When the complex formed by C at an interstitial site and N at an interstitial site in diamond cubic Si (charge 0, Cs symmetry, local vibrational mode: the 6th highest of 6, mostly of atoms other than the defect's N and C) is calculated with DFT-r2SCAN, the fractional contribution to the mode kinetic energy from a Si neighbour 1.77 Å away from the N of the defect is 0.24, the fractional contribution to the mode kinetic energy from a Si neighbour 1.74 Å away from the N of the defect is 0.24, the mode kinetic energy fraction on the top contributor of 4 nearby Si atoms is 0.10, the fractional contribution of a nearby silicon atom to the kinetic energy of the mode (2nd highest of 4 such contributions) is 0.10, the fraction of the mode's kinetic energy on a nearby Si atom (3rd largest contribution among 4 such atoms) is 0.09 and the mode kinetic energy fraction on the 4th-largest contributor of 4 nearby Si atoms is 0.09. When the complex formed by C at the Si position and K at an interstitial site in alpha-quartz SiO2 [No. 154] (charge +1, C1 symmetry, local vibrational mode: the 4th highest of 4, in a phonon gap) is calculated with DFT-r2SCAN (remark: may depend on the cell's size and k-points), the fractional contribution to the mode's kinetic energy from the smaller contributor of 2 oxygen atoms 1.36 Å from the defect's carbon is 0.03. We ran DFT-r2SCAN on the complex formed by an Al-site vacancy and H at an interstitial site in alpha-Al2O3 (charge -2, C1 symmetry, local vibrational mode: the 2nd highest of 3, a bend or wag of H across its bond to O) and found that its proportion of the vibrational mode's kinetic energy localised on the hydrogen of the defect is 0.86, its fraction of the mode's kinetic energy on one O atom 0.99 Å from the defect H atom is 0.08 and its angle of the mode eigenvector to the crystallographic c axis at the defect's hydrogen atom is 41 °. When interstitial H next to interstitial H in beta-Ga2O3 [C2/m] (charge 0, Cs symmetry, local vibrational mode: the 2nd highest of 4, mainly a rattling of the whole H2 molecule) is calculated with DFT-r2SCAN (remark: the structure may be metastable in r2SCAN), the KE(H)/KE(mode) for one of the defect's two H atoms is 0.48 and the modal KE fraction on the other defect H is 0.47. We ran DFT-r2SCAN on Si on Y's site next to a vacancy of Y in cubic Y2O3 [Ia-3] (charge -2, C1 symmetry, local vibrational mode: the highest of 4, mainly a stretch of O-Si) and found that its fraction of the mode's kinetic energy on one O atom 1.64 Å from the defect Si atom is 0.51, its proportion of the vibrational mode's kinetic energy localised on the silicon of the defect is 0.44 and its angle between ⟨111⟩ and the displacement of the defect Si atom is 6 °. We ran DFT-r2SCAN on interstitial C in 4H-SiC (4H polytype, charge -2, C1 symmetry, local vibrational mode: the 2nd highest of 2) and found that its fractional contribution to the mode kinetic energy from one C neighbor 1.47 Å from the defect's C is 0.43, its proportion of the vibrational mode's kinetic energy localised on the carbon of the defect is 0.31, its fractional contribution to the mode kinetic energy from a Si neighbour 1.70 Å away from the C of the defect is 0.08 and its angle of the mode eigenvector to the crystallographic c axis at the defect's carbon atom is 53 °. When B at the Ge position in zinc-blende Si0.5Ge0.5 (an ordered alloy, charge -1, Td symmetry, local vibrational mode: the 2nd highest of 2, 3-fold degenerate, in a phonon gap) is calculated with DFT-r2SCAN, the fractional contribution of a nearby germanium atom to the kinetic energy of the mode (2nd highest of 3 such contributions) is 0.02 and the fraction of the mode's kinetic energy on a nearby Ge atom (3rd largest contribution among 3 such atoms) is 0.02. We ran DFT-r2SCAN on B on Ga's site next to Mg on Ga's site in wurtzite GaN [P63mc] (charge -1, C1 symmetry, local vibrational mode: the 5th highest of 8, in a phonon gap) and found that its fraction of the mode's kinetic energy on one N atom 1.71 Å from the defect B atom is 0.35, its proportion of the vibrational mode's kinetic energy localised on the boron of the defect is 0.27, its fraction of the mode's kinetic energy on one N atom 1.69 Å from the defect B atom is 0.17, its fraction of the mode's kinetic energy on one N atom 1.67 Å from the defect B atom is 0.02 and its angle of the mode eigenvector to the crystallographic c axis at the defect's boron atom is 24 °. When Al on Si's site next to interstitial H in HfSiO4 [I41/amd] (charge 0, C1 symmetry, local vibrational mode: the 2nd highest of 4, a bend or wag of H across its bond to O) is calculated with DFT-r2SCAN (remark: may lie within the host's longitudinal optical band), the proportion of the vibrational mode's kinetic energy localised on the hydrogen of the defect is 0.89, the fraction of the mode's kinetic energy on one O atom 0.98 Å from the defect H atom is 0.04 and the angle of the mode eigenvector to the crystallographic c axis at the defect's hydrogen atom is 75 °. We ran DFT-r2SCAN on Si on Ge's site next to Sn on Ge's site in diamond-cubic Ge [Fd-3m] (at the measured lattice, charge 0, C3v symmetry, local vibrational mode: the highest of 2, 2-fold degenerate) and found that its proportion of the vibrational mode's kinetic energy localised on the silicon of the defect is 0.79, its kinetic energy fraction of the mode localised on the largest contributor of the 3 Ge neighbours at 2.39 Å from the defect Si is 0.07, its fraction of the mode's kinetic energy on a Ge atom 2.39 Å from the defect's Si atom (2nd largest fraction among 3 such atoms) is 0.07 and its 3rd largest fractional contribution to the mode kinetic energy among the 3 Ge neighbors 2.39 Å away from the Si of the defect is 0.07. When the complex formed by Si at the In position and an In-site vacancy in zinc-blende InP [No. 216] (charge -2, Cs symmetry, local vibrational mode: the 3rd highest of 6 found about its light atoms) is calculated with DFT-r2SCAN (remark: further local modes may be missing), the proportion of the vibrational mode's kinetic energy localised on the silicon of the defect is 0.59, the higher of the kinetic energy distribution (KED) fractions for the 2 phosphorus atoms 2.34 Å from the defect's silicon is 0.17, the lower of the kinetic energy distribution (KED) fractions for the 2 phosphorus atoms 2.34 Å from the defect's silicon is 0.16, the fractional contribution to the mode kinetic energy from a P neighbour 2.25 Å away from the Si of the defect is 0.03 and the angle between ⟨110⟩ and the displacement of the defect Si atom is 1 °. When the complex formed by N at the Te position and H at an interstitial site in zinc-blende ZnTe (charge 0, C3v symmetry, local vibrational mode: the 2nd highest of 5, a bend or wag of H across its bond to N, 2-fold degenerate) is calculated with DFT-r2SCAN, the proportion of the vibrational mode's kinetic energy localised on the hydrogen of the defect is 0.92 and the proportion of the vibrational mode's kinetic energy localised on the nitrogen of the defect is 0.08.